## freestanding (100)-oriented ZrO2 thin film 6 cation layers thick, cut from the ferroelectric orthorhombic Pca2_1 phase, 2 Nd_Zr (2nd cation layer) + 1 V_O per 1×2 cell, cell area 51 Å², clean slab, polar axis ∥ [001]
LDA on r2SCAN+rVV10 geometries results
remark: the same calculation in r2SCAN+rVV10 missed its lab check; the doped film is only metastable with the dopants in the middle
segregation energy from the film center, negative if favorable: -0.072 eV per Nd